Simulation summary

[r2SCAN+SOC] Nb2TaW3 (P4/mmm), (101) face, 12.2 Å film: surface energy = 3.40 J/m²
[GGA-PBEsol] BiO3Sc (P2_1/c), (001) face, 15.0 Å film: surface energy = 0.49 J/m²
[vdW-DF2] Sr2IrNiO6 (I4/m), (100) surface, 10.9 Å film (remark: doubtful: it includes the strain energy of another functional's geometry): surface energy = 1.00 J/m²
[r²SCAN] CuGaY2 (Fm-3m), (110) face, 7.4 Å film: surface energy = 1.15 J/m²
[MACE-MPA-0+D3(BJ) (machine-learned potential)] SmOF (Pnma), (001) surface, 3.4 Å film: surface energy = 0.82 J/m²
[MEAM (force field)] FeMn3Ni2 (P4/mmm), (110) face, 8.1 Å film: surface energy = 1.27 J/m²
[WC] Sr4Zn (I4/m), (101) surface, 11.2 Å film (remark: doubtful: it includes the strain energy of another functional's geometry): surface energy = 0.75 J/m²
[SCAN+rVV10] Be2SnSiP4 (I-4), (100) surface, 13.1 Å film (remark: doubtful: it includes the strain energy of another functional's geometry): surface energy = 1.35 J/m²
[GGA-PBEsol] BiPtS (P2_13), (001) face, 9.4 Å film: surface energy = 0.51 J/m²
[GGA-PBEsol] AgBiIn (Immm), (001) face, 17.6 Å film: surface energy = 0.73 J/m²
[GGA-PBEsol] ordered In0.5Ga0.5Bi (C2/m), (110) face, 8.5 Å film: surface energy = 0.46 J/m²
[GGA-PBEsol] C2TaZr (P4/nmm), (100) face, 6.4 Å film: surface energy = 3.50 J/m²